First-principles data

LaIrIn5 (space group P4/mmm), +1.6% biaxial strain in the (001) plane
functional: DFT-PBE
atomic volume: 25.5 Å^3/atom

NbCo2Ni (space group P4/mmm)
functional: DFT-r2SCAN
atomic volume: 11.9 Å^3/atom

Ba2 Ir1 Mg1 O6 (space group Fm-3m)
functional: DFT-PBE
remark: not the ground state
atomic volume: 13.7 Å^3/atom

Sr2N (space group R-3m)
functional: WC
atomic volume: 27.9 Å^3/atom